Calculated properties

- La<sub>2</sub>PtCu<sub>4</sub>Ge<sub>3</sub> (space group P-4m2): r2SCAN colour CIELAB (L*) 77, colour CIELAB (a*) 2, colour CIELAB (b*) 6, colour CIELAB (C*) 7
- TiCoPd2 (space group P4/mmm): r2SCAN colour CIELAB (L*) 86, colour CIELAB (a*) -4, colour CIELAB (b*) 4, colour CIELAB (C*) 5
- RuRh<sub>9</sub>Pt<sub>2</sub> (space group P4/mmm): r2SCAN colour CIELAB (L*) 92, colour CIELAB (a*) 0.00, colour CIELAB (b*) 3, colour CIELAB (C*) 3
- Ti<sub>2</sub>PtZn<sub>2</sub> (space group I4/mmm): r2SCAN colour CIELAB (L*) 77, colour CIELAB (a*) 1, colour CIELAB (b*) 5, colour CIELAB (C*) 5
- PtCuZn<sub>2</sub> (space group P4/mmm): r2SCAN colour CIELAB (L*) 82, colour CIELAB (a*) 11, colour CIELAB (b*) 17, colour CIELAB (C*) 20
- LaNiSb (space group P-6m2): r2SCAN colour CIELAB (L*) 69, colour CIELAB (a*) -1, colour CIELAB (b*) 5, colour CIELAB (C*) 6
- ZrRhGe (space group P-62m): r2SCAN colour CIELAB (L*) 76, colour CIELAB (a*) -2, colour CIELAB (b*) -3, colour CIELAB (C*) 3
- Cu3Zn2Si (space group P63/mmc): r2SCAN colour CIELAB (L*) 86, colour CIELAB (a*) -1, colour CIELAB (b*) -1, colour CIELAB (C*) 1
- V<sub>2</sub>RuIr<sub>5</sub> (space group Amm2): r2SCAN colour CIELAB (L*) 85, colour CIELAB (a*) 0.00, colour CIELAB (b*) -4, colour CIELAB (C*) 4
- Fe<sub>2</sub>Co<sub>4</sub>Zn<sub>2</sub>C (space group I4/mmm): r2SCAN colour CIELAB (L*) 77, colour CIELAB (a*) 2, colour CIELAB (b*) 7, colour CIELAB (C*) 7
- Zr2IrSi2 (space group P4/mbm): r2SCAN colour CIELAB (L*) 76, colour CIELAB (a*) 0.00, colour CIELAB (b*) 0.00, colour CIELAB (C*) 0.00
- CaLa4Y3Te8 (space group R-3m): r2SCAN+rVV10 colour CIELAB (L*) 48, colour CIELAB (a*) 21, colour CIELAB (b*) 7, colour CIELAB (C*) 22
- LaCuAgSi<sub>2</sub> (space group I-4m2): r2SCAN colour CIELAB (L*) 74, colour CIELAB (a*) -1, colour CIELAB (b*) -2, colour CIELAB (C*) 2
- TaIr<sub>3</sub>Ga<sub>2</sub> (space group P4/mmm): r2SCAN colour CIELAB (L*) 78, colour CIELAB (a*) -6, colour CIELAB (b*) 7, colour CIELAB (C*) 10
- NbSiP (space group I4/mmm): r2SCAN colour CIELAB (L*) 73, colour CIELAB (a*) 2, colour CIELAB (b*) 3, colour CIELAB (C*) 3
- Mg<sub>3</sub>Zn<sub>11</sub> (space group Immm): r2SCAN colour CIELAB (L*) 91, colour CIELAB (a*) -2, colour CIELAB (b*) -2, colour CIELAB (C*) 3
- Y<sub>5</sub>SbTe<sub>5</sub> (space group C2/m): r2SCAN+rVV10 colour CIELAB (L*) 57, colour CIELAB (a*) -1, colour CIELAB (b*) -9, colour CIELAB (C*) 9
- CaYMg<sub>2</sub>Au<sub>4</sub> (space group P4/mmm): r2SCAN colour CIELAB (L*) 89, colour CIELAB (a*) -2, colour CIELAB (b*) 14, colour CIELAB (C*) 14
- LuPb<sub>3</sub> (space group Pm-3m): r2SCAN colour CIELAB (L*) 87, colour CIELAB (a*) 1, colour CIELAB (b*) 3, colour CIELAB (C*) 3
- Sr<sub>2</sub>Pt<sub>4</sub>Si<sub>3</sub>Sb (space group P-4m2): r2SCAN colour CIELAB (L*) 80, colour CIELAB (a*) 1, colour CIELAB (b*) 4, colour CIELAB (C*) 4
- BaIr6Al12 (space group R-3m): r2SCAN colour CIELAB (L*) 70, colour CIELAB (a*) -2, colour CIELAB (b*) -3, colour CIELAB (C*) 4
- Ca3Mg7Zn2 (space group R-3m): r2SCAN colour CIELAB (L*) 88, colour CIELAB (a*) 1, colour CIELAB (b*) 3, colour CIELAB (C*) 4
- Co<sub>3</sub>NiSi<sub>8</sub> (space group Pm-3m): r2SCAN colour CIELAB (L*) 61, colour CIELAB (a*) -2, colour CIELAB (b*) -12, colour CIELAB (C*) 12
- La2GaGe3 (space group Pmm2): r2SCAN colour CIELAB (L*) 79, colour CIELAB (a*) 1, colour CIELAB (b*) 9, colour CIELAB (C*) 9